Calculated properties

Formula & System & Method & Remark & Core-level In 3d5/2 binding-energy shift (relative to the substrate's own line) [eV] & Initial-state part of the In 3d5/2 shift (relative to the substrate's own line) [eV] & Final-state (screening) part of the In 3d5/2 shift (relative to the substrate's own line) [eV] \\
\hline
bare (110) face of InP & In atom (in C2H6In; bonded to 2 C, and to P and In of the surface) of reacted InMe3 (split into C2H6In (on In and P) and CH3 (on P)), at a coverage of 0.68/nm² & r²SCAN ΔSCF on r²SCAN+rVV10 geometries & its lab check passed, but had no case like this; other products may be lower & -0.74 & -1.04 & 0.30 \\
surface-hydroxylated bixbyite-structured In$_2$O$_3$(111) bearing 3.4 bridge-bonded OH per nm² & surface In atom (bonded to 5 O, and to Cl of the adsorbate; 1.7 Å below the adsorbate-free surface's top heavy atom; one of 2 alike) beside reacted SiMe3Cl (split into C3H9Si (on O) and Cl (on In)), at a coverage of 0.56/nm² & r²SCAN ΔSCF on r²SCAN+rVV10 geometries & its lab check passed, but had no case like this; other products may be lower & 0.42 & 0.39 & 0.03 \\